{"formula": "MgAlB4", "sg": "#191", "case": "(0001) facet", "xc": "r2SCAN+rVV10", "surface energy [J/m2]": 2.11}
{"formula": "Sc4Hf9S24", "sg": "#12", "case": "(0 2 1) facet", "xc": "r2SCAN+rVV10", "surface energy [J/m2]": 0.59}
{"formula": "antiperovskite Sr3GeO", "sg": "#62", "case": "(1 0 0) facet", "xc": "r2SCAN+rVV10", "surface energy [J/m2]": 0.75}
{"formula": "Rb7Ce4GdS12", "sg": "#10", "case": "(0 0 1) facet", "xc": "r2SCAN meta-GGA", "surface energy [J/m2]": 0.45}
{"formula": "Ti2Pt2PbSn", "sg": "P-4m2", "case": "(102) surface", "xc": "r2SCAN+rVV10", "remark": "may be polar", "surface energy [J/m2]": 1.96}
{"formula": "pentatitanium trisilicide", "sg": "#193", "case": "(10-12) facet", "xc": "r2SCAN meta-GGA", "surface energy [J/m2]": 2.14}
{"formula": "YAu3", "sg": "#59", "case": "(2 0 1) facet", "xc": "r2SCAN meta-GGA", "surface energy [J/m2]": 0.95}
{"formula": "Hf2Ta4Rh5Ir2Sb7", "sg": "#1", "case": "(-3 2 1) facet", "xc": "r2SCAN meta-GGA", "remark": "may be polar", "surface energy [J/m2]": 1.79}
{"formula": "Ba2RuGe3", "sg": "#189", "case": "(22-41) facet", "xc": "r2SCAN meta-GGA", "surface energy [J/m2]": 0.44}
{"formula": "CaPd9Hg2", "sg": "#139", "case": "(1 1 4) facet", "xc": "r2SCAN meta-GGA", "surface energy [J/m2]": 1.26}
{"formula": "LiCdAlP2", "sg": "#24", "case": "(1 0 2) facet", "xc": "r2SCAN meta-GGA", "surface energy [J/m2]": 0.73}
{"formula": "Ca2PbZrO6", "sg": "#2", "case": "(0 0 1) facet", "xc": "r2SCAN meta-GGA", "surface energy [J/m2]": 0.97}
{"formula": "CuZnTaTe4", "sg": "#23", "case": "(0 0 1) facet", "xc": "r2SCAN+rVV10", "surface energy [J/m2]": 0.16}
{"formula": "NaSbSe2", "sg": "R-3m", "case": "(10-14) surface", "xc": "r2SCAN+rVV10", "surface energy [J/m2]": 0.31}
{"formula": "Pb2MgZn7Sn2O8", "sg": "P1", "case": "(001) surface", "xc": "r2SCAN+rVV10", "surface energy [J/m2]": 0.42}
{"formula": "ditungsten trinitride", "sg": "#193", "case": "(20-23) facet", "xc": "r2SCAN meta-GGA", "surface energy [J/m2]": 2.63}
{"formula": "CuSbTe", "sg": "#62", "case": "(0 1 1) facet", "xc": "r2SCAN meta-GGA", "surface energy [J/m2]": 0.38}
{"formula": "La15CuO24", "sg": "C2", "case": "(10-1) surface", "xc": "r2SCAN meta-GGA", "surface energy [J/m2]": 1.26}
{"formula": "B2AsP", "sg": "P3m1", "case": "(10-16) surface", "xc": "r2SCAN meta-GGA", "remark": "may be polar", "surface energy [J/m2]": 1.85}
{"formula": "Mo3N2", "sg": "#194", "case": "(10-15) facet", "xc": "r2SCAN meta-GGA", "surface energy [J/m2]": 2.71}
{"formula": "KAu3Ga4", "sg": "#123", "case": "(1 0 1) facet", "xc": "r2SCAN meta-GGA", "surface energy [J/m2]": 0.63}
{"formula": "Li11AuMo6O24", "sg": "#1", "case": "(1 0 1) facet", "xc": "r2SCAN meta-GGA", "remark": "perhaps lowered by a distortion", "surface energy [J/m2]": 0.40}
{"formula": "Si2C2H", "sg": "#156", "case": "(11-20) facet", "xc": "r2SCAN+rVV10", "surface energy [J/m2]": 2.95}
{"formula": "ordered In0.5Ga0.5N", "sg": "#26", "case": "(1 0 0) facet", "xc": "r2SCAN+rVV10", "surface energy [J/m2]": 1.83}